Computed values

| Formula | Space group | Case | Method | Remark | Calculated band gap [eV] |
|---|---|---|---|---|---|
| Ag6P2Te7S | Pm | - | M06-SX | - | 0.82 |
| Zr2CoGa3 | - | slab model of the (10-10) surface, ≈9-Å-thick layer with the outermost Ga substituted by Si, indices in the ordered crystal's lattice basis | HSE06 | - | 0.00 |
| hexagonal YbCuBi | P63mc, no. 186 | - | PBEsol | - | 0.00 |
| orthorhombic K2AuAgO4 | Amm2, no. 38 | - | HSE06 | - | 2.38 |
| Al2SiS | I-42d | - | r2SCAN | - | 1.42 |
| monoclinic ScHOSe | P21/m, no. 11 | - | mBJ | - | 2.09 |
| trigonal Ir2In3(0001) slab | P-3m1, no. 164 | t_film = 5.5 Å | v2-sregTM | - | 0.00 |
| tetragonal PdCrO4(110) slab | I41md, no. 109 | t_film = 8.9 Å | HISS | doubtful | 2.17 |